| compound | case | method | remark | log10 of the rate constant of the reverse reaction in s⁻¹ at 250 °C | log10 of the reaction probability per surface collision at 250 °C |
|---|---|---|---|---|---|
| pristine Cu(111) | reaction C6H9* + H2O → BuCCH + OH* at a full inhibitor layer of 1-hexyne (bound by BuCCH → C6H9* + ½ H2; 6.1 per nm²), A = 1.48 nm², P = 10 Pa | transition-state theory on optB88-vdW//r2SCAN+rVV10 | r2SCAN+rVV10 missed its lab check on layers' densities and losses | 8.3 | -12.9 |